Calculated properties

DFT-r2SCAN predicts that Tl3AcOs2O9 in P-3m1, trigonal has a DOS at the Fermi level of 0.42 per eV per atom.
DFT-r2SCAN predicts that Ca2Au6Sn3 in P-62m, hexagonal has a DOS at the Fermi level of 0.36 per eV per atom.
DFT-r2SCAN predicts that CaPt3In2 in P6/mmm has a DOS at the Fermi level of 0.29 per eV per atom.
DFT-r2SCAN gives FeCoNi2 in I4/mmm, tetragonal a DOS at the Fermi level of 0.58 per eV per atom.